DFT results

r²SCAN run on Hf2SiTe2 (R-3m) finished: net magnetic moment μ = 0.0 μB per atom
r2SCAN+rVV10 run on CsNa2Sb (Fm-3m) finished: net magnetic moment μ = 0.0 μB per atom
optB86b-vdW run on Pb2BrF3 (Pmn21) finished: net magnetic moment μ = 0.0 μB per atom
r²SCAN run on Rb-Yb-Pt compound Rb2Yb2Pt7 (P-3m1) finished: net magnetic moment μ = 0.1 μB per atom
r2SCANh run on CuAsS2 (I-42d) finished: net magnetic moment μ = 0.0 μB per atom
GGA-PBE run on BaAuF (P4/nmm) finished: net magnetic moment μ = 0.0 μB per atom
r2SCAN+U run on rubidium chromium fluoride (RbCr2F6) (C2/c) (remark: the magnetic order is undecided) finished: net magnetic moment μ = 0.0 μB per atom
r2SCAN+rVV10 run on Cs-Cd-Tl compound Cs3CdTl5 (Cmcm) finished: net magnetic moment μ = 0.0 μB per atom